AlBGaN₃ (Pm, monoclinic) was studied in RPBE (remark: doubtful: it includes the strain energy of another functional's geometry), where its ΔE_mix vs. P3m1 AlB₂N₃ and P3m1 AlGa₂N₃ equals 98.61 meV/atom.